HSE06 ΔSCF on r²SCAN+rVV10 geometries gives a surface Hf atom (bonded to 6 O, and to O of the adsorbate; 3.8 Å below the adsorbate-free surface's top heavy atom) beside reacted MoO2Cl2 (split into ClMoO2 (on Hf and O) and Cl (on Hf)) on HfO$_2$ (amorphous, 6.7 surface F per nm²) (at a coverage of 0.84/nm²) (remark: its lab check passed, but had no case like this; one small patch, and a learned potential made the glass; the surface is metastable, as it has a lower form; other products may be lower; less sure for a transition metal in a compound) a ΔBE(Hf 4f7/2) vs. the substrate peak of 0.23 eV.
HSE06 ΔSCF on r²SCAN+rVV10 geometries gives a Hf atom (in ClHHfO; bonded to O and Cl, and to 3 O of the surface) of the adsorbed product of the step (O)2HfCl2* + H2O → (O)2HfCl(OH)* + HCl (earlier: HfCl4 binds at O-H and loses Cl as HCl, then the grafted group loses Cl as HCl to another O-H) on amorphous SiO2 with 4.1 OH per nm² (coverage 0.69 per nm²) (remark: not checked against measurements; one small patch, and a learned potential made the glass; the surface is metastable, as it has a lower form; the product may have lower forms; less sure for a transition metal in a compound) a ΔBE(Hf 4f7/2) vs. gas-phase HfCl$_4$ (reference Hf bonded to 4 Cl) of -1.18 eV.
r²SCAN ΔSCF on r²SCAN+rVV10 geometries gives a Hf atom (bonded to 4 Cl, and to 2 N of the surface) of intact adsorbed HfCl4 on AlN(10$\bar{1}$0) with one NH$_2$ on each surface Al atom and one H on each surface N atom (at a coverage of 1.08/nm²) (remark: not checked against measurements; less sure for a transition metal in a compound) a ΔBE(Hf 4f7/2) vs. gas-phase HfCl$_4$ (reference Hf bonded to 4 Cl) of -3.23 eV, an initial-state Hf 4f7/2 chemical shift referenced to Hf bonded to 4 Cl atoms in the free HfCl$_4$ molecule of -2.11 eV and a screening contribution to the Hf 4f7/2 binding energy shift with respect to Hf bound to 4 Cl atoms in gaseous HfCl$_4$ of -1.12 eV.
r²SCAN ΔSCF on r²SCAN+rVV10 geometries predicts that a Hf atom (bonded to 4 Br, and to 3 Cu of the surface) of intact adsorbed HfBr4 on bare Cu(111) (coverage 1.14 per nm²) (remark: not checked against measurements; less sure for a transition metal in a compound) has a ΔE$_B$(Hf 4f7/2) relative to Hf bound to 4 Br in HfBr$_4$(g), with the adsorbate-free work function φ added to the Fermi-referenced E$_B$ of -3.10 eV, a Hf 4f7/2 BE shift due to initial-state effects, relative to Hf with bonds to 4 Br in HfBr$_4$ vapor, with the adsorbate-free surface's WF added of -0.24 eV and a final-state (FS) term of the Hf 4f7/2 CLS (ref. Hf bound to 4 Br in HfBr$_4$ gas, adsorbate-free surface WF added) of -2.86 eV.
r²SCAN ΔSCF on r²SCAN+rVV10 geometries predicts that a Hf atom (bonded to 4 Cl, and to Ni of the surface) of intact adsorbed HfCl4 on pristine NiAl (110) facet (at a coverage of 1.08/nm²) (remark: not checked against measurements; less sure for a transition metal in a compound) has a ΔE$_B$(Hf 4f7/2) relative to Hf bound to 4 Cl in HfCl$_4$(g), with the adsorbate-free work function φ added to the Fermi-referenced E$_B$ of -3.44 eV, a Hf 4f7/2 BE shift due to initial-state effects, relative to Hf with bonds to 4 Cl in HfCl$_4$ vapor, with the adsorbate-free surface's WF added of -0.48 eV and a final-state (FS) term of the Hf 4f7/2 CLS (ref. Hf bound to 4 Cl in HfCl$_4$ gas, adsorbate-free surface WF added) of -2.96 eV.
r²SCAN ΔSCF on r²SCAN+rVV10 geometries gives a Hf atom (in C6H18HfN3; bonded to 3 N, and to 2 N of the surface) of the adsorbed product of the step N-H* + Hf(NMe2)4 → N-Hf(NMe2)3* + HNMe2 on β-Si3N4(10-10) with 4.5 NH2 and 4.5 NH per nm² (coverage 0.76 per nm²) (remark: not checked against measurements; the product may have lower forms; less sure for a transition metal in a compound) a Hf 4f7/2 binding energy shift relative to Hf bonded to 4 N in gas-phase Hf(NMe2)4 of -0.93 eV, an initial-state part of the Hf 4f7/2 shift (relative to Hf bonded to 4 N in gaseous Hf(NMe2)4) of -0.12 eV and a final-state (screening) part of the Hf 4f7/2 shift (relative to Hf bonded to 4 N in gaseous Hf(NMe2)4) of -0.81 eV.
r²SCAN ΔSCF on r²SCAN+rVV10 geometries gives a Hf atom (bonded to 4 F, and to W of the surface) of intact adsorbed HfF4 on bare W(110) (coverage 0.88 per nm²) (remark: not checked against measurements; less sure for a transition metal in a compound) a ΔE$_B$(Hf 4f7/2) relative to Hf bound to 4 F in HfF$_4$(g), with the adsorbate-free work function φ added to the Fermi-referenced E$_B$ of -4.62 eV, a Hf 4f7/2 BE shift due to initial-state effects, relative to Hf with bonds to 4 F in HfF$_4$ vapor, with the adsorbate-free surface's WF added of -0.46 eV and a final-state (FS) term of the Hf 4f7/2 CLS (ref. Hf bound to 4 F in HfF$_4$ gas, adsorbate-free surface WF added) of -4.16 eV.
r²SCAN ΔSCF on r²SCAN+rVV10 geometries predicts that a Hf atom (in Cl3Hf; bonded to 3 Cl, and to 2 O of the surface) of the adsorbed product of the step HfCl4 → HfCl3* + Cl* on pristine bixbyite-type In$_2$O$_3$(111) (at a coverage of 0.56/nm²) (remark: not checked against measurements; the product may have lower forms; less sure for a transition metal in a compound) has a ΔBE(Hf 4f7/2) vs. gas-phase HfCl$_4$ (reference Hf bonded to 4 Cl) of -2.63 eV, an initial-state Hf 4f7/2 chemical shift referenced to Hf bonded to 4 Cl atoms in the free HfCl$_4$ molecule of -1.44 eV and a screening contribution to the Hf 4f7/2 binding energy shift with respect to Hf bound to 4 Cl atoms in gaseous HfCl$_4$ of -1.19 eV.